{"formula": "hydroxylated monoclinic ZrO2(-111), with 4.5 bridging OH per nm²", "case": "surface Zr atom (bonded to 6 O, and to N of the adsorbate; 1.6 Å below the adsorbate-free surface's top heavy atom) beside intact adsorbed N2H4, coverage 0.75 per nm²", "xc": "r2SCAN on r2SCAN+rVV10 geometries", "Bader charge on Zr in the ground state [e]": 2.65, "Bader charge on core-ionised Zr, counting the hole's positive charge [e]": 2.70}